Calculated properties

CAM-B3LYP gives TeSe$_2$ [#166] (remark: doubtful: it includes the strain energy of another functional's geometry) a ΔE (vs. C2 phase) of 187.4 meV/atom.